Calculated properties

PBEsol gives LiZr3Pd2N (Fd-3m) a magnetic moment of 0.00 μB per atom.
r2SCAN gives Co5B2As (I4/mcm) a magnetic moment of 0.74 μB per atom.
r2SCAN predicts that Tb15P14 (I4/m) (remark: 4f moments left out) has a magnetic moment of 0.00 μB per atom.
r2SCAN gives CdGe3O7 (P-1) a magnetic moment of 0.00 μB per atom.
r2SCAN predicts that Cr2W10N13 (P4/mbm) has a magnetic moment of 0.00 μB per atom.
r2SCAN gives OsSeS (P213) a magnetic moment of 0.00 μB per atom.
r2SCAN gives Rb3Sr5Ru4MoRe3O32 (P-4) a magnetic moment of 0.00 μB per atom.
r2SCAN predicts that Mg6In2N (P4/mmm) has a magnetic moment of 0.00 μB per atom.
r2SCAN predicts that CaMoTeO6 (P-421m) has a magnetic moment of 0.00 μB per atom.
PBEsol predicts that Ca3Y2Hf7Al2Te5 (I4/mmm) has a magnetic moment of 0.00 μB per atom.
r2SCAN gives Os2TiGe (Fm-3m) a magnetic moment of 0.00 μB per atom.
r2SCAN predicts that HgZnSi2As4 (I-4) has a magnetic moment of 0.00 μB per atom.
r2SCAN predicts that Hf5PdGe2 (Cmcm) has a magnetic moment of 0.00 μB per atom.
r2SCAN predicts that Ta10O11 (P4/mmm) has a magnetic moment of 0.00 μB per atom.
r2SCAN gives Y2Pd6B (P4/mmm) a magnetic moment of 0.00 μB per atom.
r2SCAN predicts that Na6SbAsO6 (Fmm2) has a magnetic moment of 0.00 μB per atom.
r2SCAN gives Pt2CuGa (Pmmn) a magnetic moment of 0.00 μB per atom.
r2SCAN predicts that SrZr2RuSb (P4/nmm) has a magnetic moment of 0.00 μB per atom.
r2SCAN+rVV10 gives Li6ZnSi3Te2Se8 (C2) a magnetic moment of 0.00 μB per atom.
r2SCAN+U+rVV10 predicts that CrWO6 (P-1) has a magnetic moment of 0.00 μB per atom.
r2SCAN+rVV10 gives HgSbAs (R3m) a magnetic moment of 0.00 μB per atom.
r2SCAN+rVV10 gives BaSi(PO4)N (P3221) a magnetic moment of 0.00 μB per atom.
r2SCAN predicts that VWNiPt3 (Pmm2) has a magnetic moment of 0.00 μB per atom.
r2SCAN gives Hf20Nb6N27 (Fm-3m) a magnetic moment of 0.00 μB per atom.